Ca2PdGa2 in C2/m by DFT-r2SCAN -> interband ε2 (3 eV) 5.7, interband ε2 (5 eV) 5.1
cubic GeS in #225 by DFT-r2SCAN -> interband ε2 (0.5 eV) 8.4, interband ε2 (0.75 eV) 14, interband ε2 (1 eV) 19, interband ε2 (1.25 eV) 25, interband ε2 (1.5 eV) 35, interband ε2 (2 eV) 40
NiCo4Zr in #216 by DFT-r2SCAN -> interband ε2 (3 eV) 15, interband ε2 (5 eV) 9.1
Ga2Cu2YLa in #164 by DFT-r2SCAN -> interband ε2 (3 eV) 7.9, interband ε2 (5 eV) 8.8
Sc2MnIn in P4/mmm by DFT-r2SCAN -> interband ε2 (3 eV) 13, interband ε2 (5 eV) 7.8
GaZn2Pt3 in #65 by DFT-r2SCAN -> interband ε2 (0.5 eV) 17, interband ε2 (0.75 eV) 11, interband ε2 (1 eV) 13, interband ε2 (1.25 eV) 14, interband ε2 (1.5 eV) 12, interband ε2 (2 eV) 10
ThP in #225 by DFT-r2SCAN -> interband ε2 (0.5 eV) 17, interband ε2 (0.75 eV) 8.2, interband ε2 (1 eV) 4.1, interband ε2 (1.25 eV) 2.4, interband ε2 (1.5 eV) 2.0, interband ε2 (2 eV) 2.6
ZnCu5Sc6 in #65 by DFT-r2SCAN -> interband ε2 (0.5 eV) 77, interband ε2 (0.75 eV) 29, interband ε2 (1 eV) 11, interband ε2 (1.25 eV) 9.3, interband ε2 (1.5 eV) 7.4, interband ε2 (2 eV) 7.5
Zn2Au5Mg in #42 by DFT-r2SCAN -> interband ε2 (0.5 eV) 84, interband ε2 (0.75 eV) 62, interband ε2 (1 eV) 31, interband ε2 (1.25 eV) 17, interband ε2 (1.5 eV) 13, interband ε2 (2 eV) 7.1
ZnAu9Ag2 in #123 by DFT-r2SCAN -> interband ε2 (0.5 eV) 93, interband ε2 (0.75 eV) 26, interband ε2 (1 eV) 11, interband ε2 (1.25 eV) 6.4, interband ε2 (1.5 eV) 4.4, interband ε2 (2 eV) 2.4
Au2RhMg3Y3 in #189 by DFT-r2SCAN -> interband ε2 (0.5 eV) 85, interband ε2 (0.75 eV) 65, interband ε2 (1 eV) 38, interband ε2 (1.25 eV) 19, interband ε2 (1.5 eV) 15, interband ε2 (2 eV) 16
In2MgLa in #123 by DFT-r2SCAN -> interband ε2 (0.5 eV) 29, interband ε2 (0.75 eV) 25, interband ε2 (1 eV) 27, interband ε2 (1.25 eV) 44, interband ε2 (1.5 eV) 49, interband ε2 (2 eV) 21